Simulation summary

[PBEsol ΔSCF on r2SCAN+rVV10 geometries] hydroxylated α-cristobalite SiO2(101) (single silanols, 4.9 OH/nm²), surface O atom (bonded to Si, and to Ga of the adsorbate; accepting an H bond from O; 0.3 Å below the adsorbate-free surface's top heavy atom) beside the adsorbed product of the step O-GaMe2* + O3 → O-GaMe(CH2-OOOH)* (earlier: GaMe3 binds at O-H and loses Me as CH4), at a coverage of 0.61/nm² (remark: its lab check passed, but had no case like this; the product may have lower forms): core-level O 1s binding energy (from the vacuum level of the adsorbate-free surface, calibrated to one measured line) = 536.91 eV, core-level O 1s binding-energy shift (relative to the substrate's own line) = -1.03 eV